First-principles data

Calculations on GeMoSi in P-62m, #189 with PBEsol+DMFT yield a highest long-lived on-site d-electron moment in the paramagnetic (PM) phase of 0.169 μ_B, a largest instantaneous d-shell magnetic moment of 1.743 μ_B and a mass enhancement m*/m of 1.098.

Calculations on Mg2NiO3 in Immm (-1.5% uniaxial strain along [100], other dimensions held) with PBEsol+DMFT yield a highest long-lived on-site d-electron moment in the paramagnetic (PM) phase of 1.879 μ_B and a largest instantaneous d-shell magnetic moment of 1.909 μ_B.